Calculated properties

formula, space group, theory, K_0 [GPa]
monoclinic Cu₆I₅Br, #8, r²SCAN+rVV10, 48